* CsCuS4 [P2_12_12_1], (010) surface plane, S-terminated, with S (out of CsS), Cs (out of CsS) and CuS beneath: r²SCAN+rVV10 displacement of surface sulfur atoms away from the middle of the slab -0.02 Å
* pyrochlore gadolinium ruthenate, (110) surface plane, terminated by a half layer of O, with a half layer of GdRu, a half layer of O and GdRuO3 beneath: r2SCAN displacement of surface oxygen atoms away from the middle of the slab -0.13 Å
* Sr5CaO6 [C2/m], (131) surface plane, Sr5CaO6-terminated, with Sr5CaO6 beneath: r2SCAN displacement of surface oxygen atoms away from the middle of the slab -0.09 Å, displacement of surface strontium atoms away from the middle of the slab 0.00 Å, displacement of surface calcium atoms away from the middle of the slab -0.16 Å
* Cs2Al2As2O7 [Imm2], (010) surface plane, terminated by a half layer of Cs2O, with AlO beneath: r2SCAN displacement of surface oxygen atoms away from the middle of the slab -0.16 Å, displacement of surface cesium atoms away from the middle of the slab 0.07 Å
* Ca3Cu2Zn2P4 [P-3m1], (10-11) surface plane, terminated by Ca (out of CaP), with Cu, P (out of CaP) and P beneath: r2SCAN displacement of surface calcium atoms away from the middle of the slab -0.34 Å
* Ti2Mo2C3 [C2/m], (100) surface plane, terminated by a half layer of C, with TiMo beneath: r2SCAN displacement of surface carbon atoms away from the middle of the slab -0.11 Å
* Sc3ZrO6 [P2_1/m], (30-1) surface plane, O-terminated, with 2 O, O and 2 O beneath: r2SCAN displacement of surface oxygen atoms away from the middle of the slab -0.27 Å
* Sc2(HPO3)3 [P6_3/m], (11-22) surface plane, terminated by H (out of H2O2), with O, O (out of PO), HO (out of HPO), Sc2PO, O, P (out of HPO), P (out of PO), HO2 (out of H2O2) and 2 O beneath: r2SCAN displacement of surface hydrogen atoms away from the middle of the slab 0.10 Å
* Tm2Ni2Sn [P4/mbm], (201) surface, ending in Ni over Tm: r2SCAN displacement of surface nickel atoms away from the middle of the slab -0.23 Å
* CaLa4Si3O13 [P6_3], (10-10) surface plane, O-terminated, with O and SiO beneath: r2SCAN displacement of surface oxygen atoms away from the middle of the slab -0.26 Å
* WN2 [Fd-3m], (111) surface, ending in half a plane of N over W: r2SCAN displacement of surface nitrogen atoms away from the middle of the slab -0.29 Å
* CoSnTeO6 [P-31c], (10-12) surface plane, terminated by 2 O, with O beneath: r²SCAN+U displacement of surface oxygen atoms away from the middle of the slab -0.02 Å
* AmSb [Fm-3m], (111) surface, ending in half a plane of Am over Sb: r²SCAN+rVV10 displacement of surface americium atoms away from the middle of the slab -0.32 Å
* HfTi6Sn4 [R-3m], (0001) surface plane, Sn-terminated, with 3 Ti beneath: r2SCAN displacement of surface tin atoms away from the middle of the slab 0.25 Å
* SrZn2As2 [P-3m1], (10-12) surface plane, terminated by a half layer of Sr, with Zn beneath: r2SCAN displacement of surface strontium atoms away from the middle of the slab -0.11 Å
* stannite Cu2HgSnSe4, (101) surface plane, terminated by a half layer of Hg, with Se beneath: r2SCAN displacement of surface mercury atoms away from the middle of the slab -1.09 Å